## cubic Laves phase PbAu$_{2}$, +1.6% biaxial strain in (001), no Poisson relaxation
EAM (force field) results
E(ε) − E(0): 7.197 meV atom⁻¹
⟨σ$_{∥}$⟩ (tension positive): 3.270 GPa

## NbP (#109), -1% biaxial strain parallel to (110)
PET-OMat-S (machine-learned potential) results
E(ε) − E(0): 4.251 meV atom⁻¹
⟨σ$_{∥}$⟩ (tension positive): -4.298 GPa

## Co2Al5 (P63/mmc), +1.5% biaxial strain in the (0001) plane
EAM (force field) results
E(ε) − E(0): 1.543 meV atom⁻¹
⟨σ$_{∥}$⟩ (tension positive): 1.266 GPa

## Cd$_{3}$S$_{2}$Se (#8), -0.75% biaxial strain parallel to (100)
MACE-MPA-0 (machine-learned potential) results
E(ε) − E(0): 0.545 meV atom⁻¹
⟨σ$_{∥}$⟩ (tension positive): -0.424 GPa

## TiMoCo4 (F-43m), +1.5% uniaxial strain along [111], other dimensions held
MACE-MPA-0 (machine-learned potential) results
E(ε) − E(0): 2.101 meV atom⁻¹
axial stress under uniaxial loading (tensile positive): 3.511 GPa

## PdFe (#194), +2% biaxial strain parallel to (0001)
MEAM (force field) results
E(ε) − E(0): 9.246 meV atom⁻¹
⟨σ$_{∥}$⟩ (tension positive): 5.123 GPa

## ordered Ga$_{0.8}$Al$_{0.2}$As (#82), -2.4% biaxial strain in (001), no Poisson relaxation
PBEsol results
remark: doubtful
E(ε) − E(0): 14.26 meV atom⁻¹

## SnPt2S3Se3 (P3m1), +0.75% uniaxial strain along [11-20]
PET-OMat-S+D3(BJ) (machine-learned potential) results
remark: doubtful: it relaxed to a cell whose proportions differ from the given one's by over 8%
E(ε) − E(0): 0.444 meV atom⁻¹
axial stress under uniaxial loading (tensile positive): 0.947 GPa

## Mn$_{4}$N (#221), -2.4% biaxial strain parallel to (111)
PET-OMat-S (machine-learned potential) results
E(ε) − E(0): 16.69 meV atom⁻¹
⟨σ$_{∥}$⟩ (tension positive): -11.29 GPa

## GaCuS$_{2}$ (#156), -2% biaxial strain parallel to (0001)
PBEsol results
E(ε) − E(0): 8.323 meV atom⁻¹

## ordered Hf$_{0.75}$Ti$_{0.25}$N (#11), +1.2% biaxial strain parallel to (100)
PET-OMat-S (machine-learned potential) results
E(ε) − E(0): 4.782 meV atom⁻¹
⟨σ$_{∥}$⟩ (tension positive): 5.566 GPa

## cristobalite SiO$_{2}$ (#92), +2% biaxial strain parallel to (110)
non-SCC DFTB (tight binding) results
E(ε) − E(0): 1.468 meV atom⁻¹
⟨σ$_{∥}$⟩ (tension positive): 0.868 GPa

## NbAlPbLaO$_{6}$ (#216), -1.5% biaxial strain parallel to (001)
PET-MAD-S 1.6 (machine-learned potential) results
E(ε) − E(0): 5.576 meV atom⁻¹
⟨σ$_{∥}$⟩ (tension positive): -5.201 GPa

## ordered Mg$_{0.5}$Zn$_{0.5}$TiO$_{3}$ (#146), +0.5% biaxial strain parallel to (0001)
PET-MAD-S 1.6 (machine-learned potential) results
E(ε) − E(0): 0.638 meV atom⁻¹
⟨σ$_{∥}$⟩ (tension positive): 1.983 GPa

## AlIrRuTi (#99), [001] axis strained by +3%, remaining dimensions unchanged
PBE results
remark: doubtful
E(ε) − E(0): 14.94 meV atom⁻¹

## TaVO5 (P21/m), -1% uniaxial strain along [100]
r2SCAN results
E(ε) − E(0): 0.961 meV atom⁻¹